Formula & Space group & Method & Calculated bandgap energy [eV] \\
\hline
SnGe3Pb6 & I-4m2 & DFT-HSE06 & 0.00 \\